formula; case; theory; remark; result
elementary step MoO₂(C₂H₅)F* + H* → MoO₂F* + C₂H₆* on Mo(110); -; rev-vdW-DF2; this method puts whole depositions too far uphill; energy of reaction with all species adsorbed separately 0.25 eV
reaction IrO(EtCp)* → IrO* + (EtCp)* on Ir(111); -; rev-vdW-DF2; this method puts whole depositions too far uphill; energy of reaction with all species adsorbed separately -0.60 eV
clean Ru(0001); "reaction C3H8ClSi* + H2 → SiMe3Cl + H* at a full inhibitor layer of chlorotrimethylsilane (bound by SiMe3Cl → SiC3H8Cl* + ½ H2; 1.9 per nm²), 1.57 nm² cell"; r2SCAN+rVV10; "this method missed its lab check on layers' densities and losses; some of the layer's molecules broke further as it was packed; the reference surface relaxed to a lower form; the surface rearranged as it relaxed"; "overall reaction energy, separated reactants to separated products -0.02 eV; E(separated products) − E(separated reactants), with the surface annealed -0.45 eV"
amorphous Si₃N₄ with 4.3×10¹⁴ cm⁻² NH₂ and 4.3×10¹⁴ cm⁻² NH; "reaction N-H* + WF6 → N-WF5* + HF at a full inhibitor layer of acetylacetone (enol) (bound by Hacac + NH2* → C5H7O2* + NH3; 3.4 per nm²), less one molecule per cell,, 1.16 nm² cell"; HSE06-D3(BJ)//r2SCAN+rVV10; "not checked against measurements; its edge-sharing tetrahedra may be unusually reactive; one patch of a glass that a learned potential made; the slab has a lower form"; "ΔE_rxn (separated reactants → adsorbed products) 0.97 eV; overall reaction energy, separated reactants to separated products 1.14 eV"
amorphous SiO₂ film surface with an areal OH density of 4.1/nm²; reaction O-H* + Mo(NMe2)4 → O-Mo(NMe2)3* + HNMe2 (Mo(NMe2)4 = tetrakis(dimethylamido)molybdenum), 1.45 nm² cell; optB88-vdW//r2SCAN+rVV10; "not checked against measurements; a structure isn't fully relaxed; one patch of a glass that a learned potential made; the slab has a lower form"; "ΔE_rxn (separated reactants → adsorbed products) -1.95 eV; by-product desorption energy 0.60 eV"
SiClF₂* → SiClF* + F* on the Si-terminated (101̄1) surface of hexagonal MoSi₂; -; r2SCAN+rVV10//rev-vdW-DF2; not checked against measurements; energy of reaction with all species adsorbed separately -0.16 eV
reaction Rh(C2H4)(Cp)* → Rh(C2H4)* + (Cp)* on Rh(111); -; r2SCAN+rVV10//rev-vdW-DF2; "this method puts whole depositions too far uphill; the slab's lower magnetic state isn't used"; energy of reaction with all species adsorbed separately -0.31 eV